r²SCAN predicts that Ni substituting for W in D019 WIr3 (space group P63/mmc) (1 in 6) has a substitution energy of 1.49 eV.
DFT-LDA gives a neutral aluminum self-interstitial (Al_i) in ordered In0.375Al0.625P (space group R3m, no. 160) (cell size N_atoms = 48) (remark: doubtful) a cell spin magnetic moment of 0.001 Bohr magnetons and a largest atomic spin magnetic moment of 0.000 Bohr magnetons.
GGA-PBEsol gives the Sc2Hf3N4 (10-10) surface (space group P-3m1, no. 164) (t_film = 5.5 Å) a surface energy γ of 2.88 J m⁻².
r²SCAN gives a sulfur-on-carbon substitution (S_C) in Hf4TiC2N3 (space group Immm, no. 71) (1/6 substitution) a substitution energy of 1.01 eV.
HISS+SOC predicts that a thin (010)-oriented layer of Nb5Ni (approximately 13 Å thick, {110} in cubic notation) has a theoretical band gap of 0.00 eV.
HSE predicts that the Ta9Nb2 (110) surface (space group C2/m, no. 12) (t_film = 8.9 Å) has a theoretical band gap of 0.00 eV.
rVV10 gives Mg2B (space group P-3m1) a density of states within about 0.2 eV of the Fermi energy of 0.294 states/eV per atom.
HSE06+D3(BJ) predicts that Cu2RhI6 (space group R-3) (remark: doubtful: it includes the strain energy of another functional's geometry) has an E_f of -0.55 eV/atom.
r²SCAN+SOC gives a neutral Pd vacancy (site 3 of 5) in ZrTiPd14 (space group P4/mmm) (32-atom cell, from the pure elements) (remark: doubtful: it includes the strain energy of another functional's geometry) an energy of formation of 1.66 eV.
HSE gives a neutral nickel-on-silver antisite defect (Ni_Ag) in NiAgS4 (space group P2/c, no. 13) (cell size N_atoms = 24) a density of states within about 0.4 eV of the Fermi energy of 0.306 states/eV per atom.
PBEsol+DMFT predicts that Ti3C (space group Immm, no. 71) has a theoretical band gap of 0.00 eV.
GGA-PBEsol predicts that Pb3Hg3SeTeS4 (space group Cm, no. 8) has a ΔH_mix relative to Pb3Hg3SeTe5 (Cm) and Pb3Hg3SeS5 (Cm) of 24.46 meV atom⁻¹.
HSE predicts that Cr substituting for Ga in rock-salt GaN (space group Fm-3m) (1 in 27) has a substitution energy of -1.38 eV.
r²SCAN gives a germanium-on-gallium substitution (Ge_Ga) (next to 2 Co and 3 Ga) in LaCoGa6 (space group P4/mmm, no. 123) (1/24 substitution) a lattice parameter along the a axis of 4.232 angstrom, a cell length c of 7.993 angstrom, an average bond length at the dopant site (5 nearest neighbors) of 2.525 angstrom and a relative change in volume per atom of -0.003 %.
GGA-PBEsol gives the ScHfCu (110) surface (space group I4mm, no. 107) (t_film = 6.7 Å) a work function Φ of 3.50 eV.
r²SCAN gives V3SiC (space group Cmcm) an E_f of -0.66 eV/atom.